Calculated properties

At the vdW-DF-cx level, MgPb3TeS2Se in P1 (at 0.5 GPa) shows a hole conductivity effective mass (directional harmonic mean) of 0.275 m0.
According to PET-OMAD-S (machine-learned potential), AuAsTe in C2/c, #15 (remark: doubtful: it relaxed to a cell whose proportions differ from the given one's by over 8%; without LO-TO splitting) has a highest-frequency Γ mode without LO–TO splitting of 201 1/cm.
At the PET-OMat-S (machine-learned potential) level, Ag2FeGeSe4 in Pmn2_1, #31 (remark: not the ground state) shows an incompressibility of 48 GPa.
According to DFT (r2SCAN), RuAl3 in P6_3/mmc, #194 (+1% biaxial strain in the (11-20) plane) has a lattice constant a of 4.231 Å, a c-axis length of 8.027 Å, a mass density of 4.898 g/cm³, an avg. NN distance rNN of 2.535 Å, a distance from ruthenium to the closest atom in its first coordination shell of 2.429 Å and a longest Ru bond length in the first coordination shell of 2.821 Å.